Simulation summary

1. clean GaN(10-10), C atom (in CH3Ga; bonded to 3 H and Ga) of reacted GaMe3 (split into CH3Ga (on Ga and N) and 2 × CH3 (on Ga)), adsorbate coverage of 1.01 per nm²: PBEsol ΔSCF on r2SCAN+rVV10 geometries (remark: its lab check passed, but had no case like this; other products may be lower) binding energy E_b of the carbon 1s level with respect to the vacuum level of the surface without adsorbates (calibrated to one measured line) 289.81 eV